DFT results

Q: What does r²SCAN give for the (010) surface of NiCu3 (Cmmm) (outermost layer NiCu, subsurface 2 Cu)?
A: The work function Φ is 4.82 eV.